Crystal, Symmetry, Functional, Electronic DOS in a window of about ±0.4 eV centered on the Fermi energy [states/eV per atom]
trigonal Nb-W compound Nb2W, "P-3m1, no. 164", AM05, 0.952